Simulation summary

## Mg₃Zn₄O₇ (R3m), ordered, space group R3m, 14% unlike pairs
SevenNet-l3i5 (machine-learned potential) results
energy relative to the R3m ordering with 29% unlike pairs: 2.824 meV/atom

## Ga₃Al₄As₇ (R3m), ordered, space group R3m, 43% unlike pairs
DFT-PBE results
energy relative to the R3m ordering with 29% unlike pairs: 0.697 meV/atom

## In₄Ga₃Sb₇ (R3m), ordered, space group R3m, 14% unlike pairs
DFT-PBEsol results
energy relative to the R3m ordering with 29% unlike pairs: -0.651 meV/atom